Crystal & System & Method & Remark & Result \\
\hline
surface reaction BH2OC(CH3)(CHC(CH3)(O))_ads → acac_ads + BH2_ads on Ru(0001) & acac: acetylacetonate & optB88-vdW//rev-vdW-DF2 & the same calculation in rev-vdW-DF2 missed its lab check & reaction barrier measured from the adsorbed reactant 1.01 eV; apparent activation barrier, referenced to the gas-phase reactant -1.49 eV \\
Al(CH3)3Br* → Al(CH3)2Br* + CH3* on Mo(321) & - & optB88-vdW//rev-vdW-DF2 & the same calculation in rev-vdW-DF2 missed its lab check; the saddle is mainly another motion than the bond's breaking & reaction barrier measured from the adsorbed reactant 0.22 eV \\
CpH(ads) → Cp(ads) + H(ads) on Rh(211) & - & optB88-vdW//rev-vdW-DF2 & the same calculation in rev-vdW-DF2 missed its lab check & reaction barrier measured from the adsorbed reactant 0.67 eV; apparent activation barrier, referenced to the gas-phase reactant -2.05 eV \\
reaction cyclo[CCHCHCHCH]* → cyclo[CCCHCHCH]* + H* on Si-terminated C49-TiSi2(021) (axes a < c < b) & - & RPBE//rev-vdW-DF2 & - & reaction barrier measured from the adsorbed reactant 0.07 eV \\
dissociation of adsorbed CH3O into adsorbed HCHO and H on Ir(211) & - & optB88-vdW//rev-vdW-DF2 & the same calculation in rev-vdW-DF2 missed its lab check & reaction barrier measured from the adsorbed reactant 0.53 eV \\
CHCHCHC* fragmentation step giving CHCHC* + CH* on a θ-CuAl2(001) slab terminated by Al & - & rev-vdW-DF2 & this method missed its lab check & reaction barrier measured from the adsorbed reactant 1.20 eV \\
the reaction CH2CH* → CH2* + CH* on Si-terminated hexagonal MoSi2(10-11) & - & r²SCAN+rVV10//rev-vdW-DF2 & the same calculation in rev-vdW-DF2 missed its lab check & reaction barrier measured from the adsorbed reactant 1.06 eV \\
dissociation of adsorbed CH3F into adsorbed CH3 and F on Cu(111) & - & rev-vdW-DF2 & this method missed its lab check & reaction barrier measured from the adsorbed reactant 1.35 eV; apparent activation barrier, referenced to the gas-phase reactant 1.17 eV \\
*AlHF → *AlH + *F on the Al/Co-terminated CoAl(110) facet & - & optB88-vdW//rev-vdW-DF2 & the same calculation in rev-vdW-DF2 missed its lab check & reaction barrier measured from the adsorbed reactant 1.43 eV \\
CH2CNH* → CH2CN* + H* on the Si-terminated TaSi2(10-12) surface & - & r²SCAN+rVV10//rev-vdW-DF2 & the same calculation in rev-vdW-DF2 missed its lab check & reaction barrier measured from the adsorbed reactant 1.31 eV; apparent activation barrier, referenced to the gas-phase reactant -1.34 eV \\